First-principles data

* ScTiCu4ZnAl (P4/mmm): HSE06 (remark: doubtful: it includes the strain energy of another functional's geometry) heat of formation -0.30 eV/atom